Calculated properties

formula & case & method & remark & shortest adsorbate–surface N–Ti distance [Å] & largest Δd(F-N) on adsorption [Å] \\
\hline
NF$_3$ adsorbed on bare Ti-terminated TiN(111) & molecularly adsorbed at 1.08 per nm² & r²SCAN+rVV10 & the slab's magnetism is unchecked; the slab's magnetism is probably much exaggerated; at best metastable, as a reacted form is lower in r2SCAN+rVV10 & 2.24 & 0.029 \\